First-principles data

At the DFT-PBEsol level, a (110) slab of NiPt2Co (space group Pmm2) (d_slab = 4.3 Å) shows a surface energy σ of 2.00 J/m2.
According to DFT-r2SCAN, a (11-20) slab of Mo2CrCN2 (space group P-6m2) (d_slab = 5.6 Å) has a work function φ of 4.55 eV.
At the r2SCAN+D3(BJ)+SOC level, SrMg2Zn2In2 (space group R-3m) shows a mean density of states in a window of roughly ±0.2 eV centred on E_F of 0.268 states/eV per atom.
According to DFT-PBEsol, Ba4Zn3Al (space group Pmm2) has a mean density of states in a window of roughly ±0.4 eV centred on E_F of 0.847 states/eV per atom.
At the HSE06+D3(BJ) level, an antimony-for-sulfur substitution (SbS) (site 5 of 7) in Sn3HfS7Se (space group Cm) (substitution level 1/14) shows a calculated energy gap between occupied and unoccupied states of 0.000 eV.
At the rMS-RPBEl level, a tungsten-for-molybdenum substitution (W_Mo) in Mo2VCsO8 (space group P-3) (substitution level 1/6) (remark: doubtful: the cells may differ in a second way, such as a distortion that only some of them made, so their differences needn't come from the stated change) shows a calculated width of the largest electronic gap close to E_F of 1.939 eV and a calculated energy gap between occupied and unoccupied states of 0.513 eV.
According to DFT (LDA), a (110) slab of IrRuMgGe (space group F-43m) (d_slab = 6.4 Å) has a work function φ of 4.43 eV.
According to r2SCAN+D4, Zn2CdSSe2 (space group I-4m2) has a hole effective mass (harmonic mean over directions) of 0.310 m₀.
According to HSEsol, a neutral sulfur vacancy defect (VS) in a sheet of Hf3S3Se2Te (36-atom simulation cell) (remark: doubtful) has a net magnetic moment of the simulation cell (spin only) of 0.000 μ_B.
At the DFT (LDA) level, LaRhNiGa2 (space group P4/nmm) shows a mean density of states in a window of roughly ±0.2 eV centred on E_F of 0.590 states/eV per atom.
At the DFT-HSE06 level, MoHfSi (space group Pnma) shows a mean density of states in a window of roughly ±0.4 eV centred on E_F of 0.328 states/eV per atom.
At the DFT-r2SCAN level, Y4Ni8AlGaGe6 (space group I-42m) shows a ΔE_f of -0.73 eV/atom.
At the r2SCAN+rVV10 level, the (11-20) surface of K4MgCdSn2 (space group P-6m2) (7.8 Å film) (remark: doubtful: the gap is so narrow that the bands may be crossed or inverted) shows a calculated band-gap energy of 0.05 eV.
According to DFT-r2SCAN, W substituting for Ga in chalcopyrite AgGaS2 (space group I-42d) (1 in 10) has a net magnetic moment of the simulation cell (spin only) of 1 μ_B and a maximum local spin moment of 0.538 μ_B.
At the EAM (force field) level, a (100) slab of Ni4Pd4Pt (space group I4/mmm) (d_slab = 8.0 Å) shows a surface energy σ of 1.89 J/m2.
At the DFT (LDA) level, Br substituting for Se in SnSe (space group I4/mmm) (1 in 18) (remark: doubtful: it includes the strain energy of another functional's geometry) shows a substitution energy E_sub of -0.76 eV.
According to rVV10, an arsenic-for-selenium substitution (AsSe) (site 4 of 4) in W3TaS4Se4 (space group Cm) (substitution level 1/8) has a substitution energy E_sub of 1.59 eV.
At the EAM (force field) level, the (101) surface of Mg3Zr4 (space group I4/mmm) (9.1 Å film) shows a surface energy σ of 1.29 J/m2.
At the DFT-r2SCAN level, a (110) slab of PtFeTi2 (space group P4/mmm) (d_slab = 8.1 Å) shows a mean density of states in a window of roughly ±0.2 eV centred on E_F of 0.799 states/eV per atom.
According to SevenNet-l3i5 (machine-learned potential), a gallium-for-indium substitution (GaIn) in InAsS4 (space group I-4) (substitution level 1/5) has a substitution energy E_sub of -0.28 eV.
At the r2SCAN+D3(BJ) level, a neutral xenon interstitial defect (Xe_i) in α-Bi2SeO5 (space group Aem2) (32-atom simulation cell) shows a maximum host-atom displacement Δr_max of 0.749 Å.
According to TM, GaPdCaSr (space group Amm2) (remark: doubtful: it includes the strain energy of another functional's geometry) has a ΔE_f of -0.47 eV/atom.
At the r2SCAN+SOC level, the (001) surface of Pd5Se2 (space group C2/c) (13.6 Å film) shows a calculated band-gap energy of 0.00 eV.
At the r2SCAN+D3(BJ) level, a two-dimensional crystal of ScSe5 (space group Cmcm) (N = 2 layers) shows an average distance from each atom to its closest neighbor of 2.507 Å, a thickness d from the bottommost to the topmost atom of 12.85 Å and an average interlayer spacing of 7.153 Å.
At the HISS level, a copper-for-nickel substitution (CuNi) in Ni4CoHf (space group F-43m) (substitution level 1/16) shows a mean density of states in a window of roughly ±0.4 eV centred on E_F of 0.349 states/eV per atom, a degree of spin polarisation around E_F of -13.87 %, a net magnetic moment of the simulation cell (spin only) of 11.66 μ_B and a maximum local spin moment of 1.898 μ_B.
When undoped V2O5 (Pmmn) is measured, the band gap is 2.2 eV (indirect). According to B3PW91, a nickel-for-vanadium substitution (Ni_V) in B-divanadium pentoxide (substitution level 1/8) has a calculated width of the largest electronic gap close to E_F of 2.328 eV, a calculated energy gap between occupied and unoccupied states of 2.328 eV, a net magnetic moment of the simulation cell (spin only) of 1 μ_B and a maximum local spin moment of 0.794 μ_B.
At the DFT-r2SCAN level, Bi3GaO6 (space group P21/c) shows a ΔE_f of -1.38 eV/atom.
According to DFT-PBEsol, a neutral B vacancy (next to 1 As and 3 Sb) in B5PAs3Sb (space group R3m) (40-atom cell, from the pure elements) has an energy of formation of 0.06 eV.
At the DFT-HSE06 level, a (10-10) slab of AlTa2C MAX phase (space group P6_3/mmc) (d_slab = 5.3 Å) (remark: doubtful) shows a work function φ of 4.32 eV.
According to r2SCAN+rVV10, a (110) slab of Cu3NiCo (space group I4mm) (d_slab = 3.5 Å) (remark: doubtful: it includes the strain energy of another functional's geometry) has a surface energy σ of 2.30 J/m2.
At the DFT-r2SCAN level, PtSi2 (space group Pnnm) shows a ΔE_f of -0.42 eV/atom.
According to DFT-PBEsol, a (100) slab of AlGaAg2Y (space group P4/nmm) (d_slab = 6.2 Å) has a mean density of states in a window of roughly ±0.2 eV centred on E_F of 0.563 states/eV per atom.